TASK run on O_i near the a-Hf₀.₅Zr₀.₅O₂/a-SiO₂ interface, amorphous Hf₀.₅Zr₀.₅O₂ layer, 5.8 Å away from interface 2, bonded to 2 oxygen when the charge is +2, and to 1 hafnium and 2 zirconium when it is -2 (remark: one site in one model; shallow levels aren't counted; the defect moves or rebonds away from this site; its depth differs with its charge) finished: equilibrium charge state for EF = E_VBM of a-Hf₀.₅Zr₀.₅O₂ = 2 e, q(EF = E_CBM), a-Hf₀.₅Zr₀.₅O₂ = -2 e